When BiNa2AsS4 [P1, no. 1] is calculated with DFT-HSE06, the calculated energy band gap is 1.56 eV.
When the magnesium scandium sulfide MgSc2S3 [Immm, no. 71] is calculated with r2SCAN+rVV10, the smallest principal plasma frequency ħω_p is 2.77 eV, the intermediate-to-maximum principal plasma frequency ratio is 0.92, the solar absorptance of a flat surface is 47 %, the light transmittance τ_v of a layer of thickness 10 nm under daylight illumination is 80 %, the Q_LSP (−ε′/ε″) at 633 nm is 1.08 and the power reflection coefficient at 633 nm is 56 %.
When Ba4RuH10 [Cmmm] is calculated with DFT-r2SCAN, the formation energy from the elements is -0.60 eV per atom.
We ran r2SCAN+U on the zinc manganese molybdenum oxide ZnMnMo3O8 [P6_3mc, no. 186] and found that its calculated energy band gap is 2.14 eV.
We ran DFT-r2SCAN on MnIrSn intermetallic [Cmcm, no. 63] and found that its formation energy from the elements is -0.30 eV per atom.
We ran DFT-r2SCAN on the technetium aluminum germanide TcAlGe [I4mm, no. 107] and found that its theoretical density is 7.75 g/cm³, its decomposition energy ΔE_d (compound minus competing phases) is -91 meV/atom and its crystal binding energy relative to isolated atoms is 5.04 eV per atom.
We ran DFT-r2SCAN on BN [P6_3/mmc, no. 194] and found that its bulk modulus B_0 is 130 GPa. In the lab, it shows a bulk modulus of 36.5 GPa (hexagonal).
When the copper manganese telluride CuMn2Te3 [Imm2, no. 44] is calculated with DFT-r2SCAN, the cell volume per atom is 29.0 A^3/atom.
When TiTaRu4AlSi [P4/mmm] (temperature: 300) is calculated with DFT-r2SCAN (remark: without scattering by electrons), the lattice thermal conductivity along the most conductive direction at room temperature (BTE, r2SCAN) is 16.84 W/(m K), the isotope-pure κ_ph at room temperature, averaged over directions (BTE, r2SCAN) is 18.93 W/(m K), the κ_L along a at room temperature (BTE, r2SCAN) is 16.75 W/(m K), the lattice thermal conductivity along the b axis at room temperature (BTE, r2SCAN) is 16.75 W/(m K) and the c-axis phonon thermal conductivity κ_ph at room temperature (Boltzmann transport equation, r²SCAN meta-GGA) is 16.84 W/(m K).
When the rubidium lutetium fluoride RbLuF4 [P2_1/m, no. 11] is calculated with DFT-HSE06, the calculated energy band gap is 8.73 eV.
We ran Boltzmann equation in PET-MAD, on a structure that the potential relaxed and DFT didn't on Ru2NbGa intermetallic [Fm-3m, no. 225] (temperature: 300) and found that its coherence (tunnelling) conductivity normalised to total κ_L at room temperature (BTE, MLIP force constants) is 0.56 %, its proportion of heat-carrying phonon scattering due to 4-phonon interactions at room temperature (Peierls-Boltzmann equation, machine-learning force field) is 15.1 %, its MLIP-BTE mean free path Λ_50 at 50% thermal conductivity accumulation at room temperature is 32.8 nm, its BTE-calculated a-axis lattice thermal conductivity κ_L at room temperature using a machine learning potential (MLP) is 26.92 W/(m K), its lattice thermal conductivity κ_b at room temperature from BTE calculations with an ML potential is 26.92 W/(m K) and its c-axis κ_lat at room temperature from Boltzmann transport with a machine-learned force field is 26.92 W/(m K).
We ran DFT-PBEsol on the (001) facet of lithium niobium boride LiNbB4 [Immm, no. 71] and found that its E_surf is 2.93 J m⁻².